Calculated properties

| crystal | system | method | remark | transition level above valence band of 4H-SiC (+2/+1) [eV] | transition level above valence band of 4H-SiC (+1/0) [eV] | transition level above valence band of 4H-SiC (0/-1) [eV] | transition level above valence band of 4H-SiC (-1/-2) [eV] |
|---|---|---|---|---|---|---|---|
| C interstitial near the SiO2/4H-SiC(1-100) interface | 3.9 Å into the 4H-SiC from interface 1, bonded to 1 C + 2 Si at charge +2, bonded to 1 C + 3 Si at charge -2 | HISS | one site in one model; the same calculation in HSE06 missed its lab check | 1.00 | 1.76 | 2.83 | 3.37 |